r2SCAN+rVV10 predicts that Br4CsK2Li [Cmcm, orthorhombic] has a mean atoms-in-molecules (AIM) basin volume for Cs of 41.1 Å^3, a mean atoms-in-molecules (AIM) basin volume for K of 21.4 Å^3, a mean atoms-in-molecules (AIM) basin volume for Li of 3.9 Å^3 and a mean atoms-in-molecules (AIM) basin volume for Br of 47.3 Å^3.
r2SCAN+U gives CaEuFeNbO6 [F-43m, cubic] a mean atoms-in-molecules (AIM) basin volume for Ca of 12.9 Å^3, a mean atoms-in-molecules (AIM) basin volume for Eu of 17.1 Å^3, a mean atoms-in-molecules (AIM) basin volume for Fe of 7.1 Å^3, a mean atoms-in-molecules (AIM) basin volume for Nb of 8.5 Å^3 and a mean atoms-in-molecules (AIM) basin volume for O of 13.0 Å^3.
r²SCAN gives BiFeIO6 [P-31c, trigonal] a mean atoms-in-molecules (AIM) basin volume for Bi of 18.1 Å^3, a mean atoms-in-molecules (AIM) basin volume for Fe of 7.9 Å^3, a mean atoms-in-molecules (AIM) basin volume for I of 10.4 Å^3 and a mean atoms-in-molecules (AIM) basin volume for O of 13.9 Å^3.
r²SCAN gives Ba3MgIn3 [C2/m] a mean atoms-in-molecules (AIM) basin volume for Ba of 34.2 Å^3, a mean atoms-in-molecules (AIM) basin volume for Mg of 14.5 Å^3 and a mean atoms-in-molecules (AIM) basin volume for In of 49.9 Å^3.